When a C atom (bonded to 3 H and Al, and to Rh of the surface) of intact adsorbed AlMeCl2 on bare Rh(111) (coverage 1.01 per nm²) is calculated with PBEsol ΔSCF on r2SCAN+rVV10 geometries (remark: its lab check passed, but had no case like this), the C 1s binding energy (referenced to the Fermi level, calibrated to one measured line) is 283.60 eV. We ran PBEsol (partly with r2SCAN force constants) + T-matrix and Boltzmann transport on an arsenic dopant on an indium site in ZnInGaO4 (indium gallium zinc oxide) (space group #160) (ordered structure, charge state +2, phonon-carrier scattering neglected, defect concentration 1×10²⁰ cm⁻³, directionally averaged) (remark: the same calculation in r2SCAN missed its lab check on dopants that give free carriers; the defect's scattering is probably a little low; the real, disordered material conducts heat much less well) and found that its LTC at room temperature with a 20 nm boundary MFP is 4.80 W m⁻¹ K⁻¹, its LTC at room temperature with a 100 nm boundary MFP is 8.23 W m⁻¹ K⁻¹ and its LTC at room temperature with a 1000 nm boundary MFP is 14.0 W m⁻¹ K⁻¹. We ran B3LYP-D4/C-PCM with no outer waters on the aqueous [Ba(HO2)(OH)(H2O)6] complex (distorted dodecahedral, singlet, ligand bound by 1 O, protonated at O; ligand, in any protonation state: peroxide) and found that its Ba–ligand bond length (O donor) is 2.804 Å, its Ba–OOH distance is 2.619 Å, its shortest barium–water bond length is 2.801 Å and its max. barium–water bond length r(Ba–Ow) is 3.006 Å. We ran ωB97X-D3(BJ) on gaseous Ga(OiPr)2 (name: diisopropoxogallium) and found that its Ga(center)–O(ligand) distance is 1.801 Å and its angle subtended at Ga by two O atoms is 110 degrees. When an O atom (bonded to 4 In; 3.97 Å from the defect) (the higher in coupling of 2 such) at an O vacancy (charge +2; the missing O was bonded to 4 In; nearest metals In at 2.1 Å, In at 2.2 Å, In at 2.3 Å, In at 2.3 Å and In at 3.4 Å) in amorphous In-Zn-O with In:Zn = 5:1 is calculated with LAK on r2SCAN geometries (remark: such values missed their lab check; a learned potential made the glass; includes a lasting rearrangement of the glass), the ¹⁷O quadrupolar coupling constant C_Q is 2.26 MHz. When the gas-phase electron-impact dissociative ionization V(O)H3 + e⁻ → H⁺ + V(O)H2 + 2e⁻ is calculated with B2GP-PLYP-D3(BJ)//ωB97X-D3(BJ) (remark: not checked against measurements), the thermochemical threshold at 0 K is 15.91 eV. We ran RPBE//r2SCAN+rVV10 on the etch step *WF3 + *F → WF4(g) (the W is an adatom, and takes F from the terrace) on W(110) with 3.5 F per nm² on its terrace (1.13 nm² cell) (remark: not checked against measurements; a structure isn't fully relaxed) and found that its effective barrier including desorption, defined as the largest rise from any state to a later state is 3.42 eV. We ran HSE06 (partly with r2SCAN force constants) + T-matrix and Boltzmann transport on an iron dopant on a zinc site in ZnO (zinc oxide) (q = +1, S = 5/2, without phonon–carrier scattering, n_def = 1×10²⁰ cm⁻³) (remark: the same calculation in r2SCAN missed its lab check on dopants that give free carriers; the defect's scattering is probably a little low; leaves out scattering by the defect's spin or reorientation) and found that its ⟨τph-def⁻¹⟩ at 1.5 THz (IFC perturbation only) is 0.22 ns⁻¹, its ⟨τph-def⁻¹⟩ at 2 THz (IFC perturbation only) is 0.73 ns⁻¹, its ⟨τph-def⁻¹⟩ at 3 THz (IFC perturbation only) is 6.1 ns⁻¹ and its ⟨τph-def⁻¹⟩ at 4 THz (IFC perturbation only) is 12 ns⁻¹.